Computed values

| compound | symmetry | method | result |
|---|---|---|---|
| LiAgPbMnCl6 | R3 | DFT (PBEsol) | ν (Hill average) 0.342; longitudinal acoustic velocity (polycrystalline average) 3.225 km/s; S-wave velocity of the polycrystalline material 1.581 km/s; Debye temperature ΘD from the average sound velocity 182.8 K |
| NbRhCo4 | F-43m | PBEsol+DMFT | largest local d moment surviving at long times in the paramagnet 0.630 μB; maximum equal-time d-shell moment 1.749 μB |
| Mg2Ga2Al3 | C2/m | DFT (r2SCAN) | lattice parameter a 9.485 Å; unit cell dimension b 4.027 Å; c 6.685 Å |
| CrFeSi | F-43m | DFT (PBEsol) | mean atomic volume 12.4 A^3/atom |